Compound  Space group  Functional  Remark  Mixing energy relative to CuSeO4 and CuSO4 in the Cmcm structure [meV atom⁻¹]
Cu2SeSO8  Amm2  PBEsol  doubtful: the cell and its end members may not have kept one structure  6.162